{"compound": "a free-standing (001) film of 6 cation layers cut from α-PbO2-type (Pbcn) TiO2", "system": "indexed on a 4.5 × 5.5 × 4.9 Å cell, 2×1 cell, with 3 H2O taken up on each face per 50 Å² cell", "method": "r2SCAN+rVV10", "remark": "not checked against measurements; these methods wrongly put other TiO2 phases below rutile", "energy relative to the bulk rutile (P42/mnm) phase and free H2O at 0 K [meV per cation]": 10.9, "energy of the crystal that it was cut from relative to the bulk rutile (P42/mnm) phase [meV per cation]": -26.6}